compound & symmetry & case & functional & result \\
\hline
Ga5PAs2Sb2 & R3m & - & PBEsol & unit-cell edge length a 4.104 Å; cell parameter along the c axis 50.31 Å; D_calc 5.249 g/cm³; average nearest-neighbor distance 2.464 Å \\
monoclinic MnGeS₂ & C2/m & - & HSE06 & calculated band gap Eg 1.3 eV \\
tetragonal Ni₂NF & P-4m2 & - & PET-OMAD-S (machine-learned potential) & elastic constant C44 35.17 GPa; polycrystalline Poisson's ratio ν (Hill average) 0.353; longitudinal sound velocity vl (polycrystalline) 5.656 km s⁻¹; speed of sound (shear waves, polycrystal) 2.698 km s⁻¹; Debye temperature from elastic constants 420.0 K \\
cubic PbTiS₃ & Pm-3m & pressure: 6 GPa & r²SCAN & volume per atom 20 Å³/atom \\
Li2O & Fm-3m & +1.6% biaxial strain in the (111) plane, other dimensions held & MACE-MPA-0+D3(BJ) (machine-learned potential) & E(ε) − E(0) 2.756 meV atom⁻¹; half-trace of the in-plane stress tensor (compression negative) 3.332 GPa \\
tetragonal TlInSSe & P4/mmm & pressure: 0.5 GPa & WC & average DOS within approximately ±0.2 eV of the Fermi level 0.492 states/eV per atom; average band velocity magnitude at EF 7.335 10⁵ m/s \\
tetragonal Co₄Hf₄Si₇ & I4/mmm & ε = +2% along [001], all other strain components zero & LAK & average DOS within approximately ±0.4 eV of the Fermi level 0.404 states/eV per atom \\
SnSi5C6 & R3 & +1.6% biaxial strain in the (0001) plane & PBE+D3(BJ) & hole eff. mass (directional harmonic avg.) 0.616 m₀ \\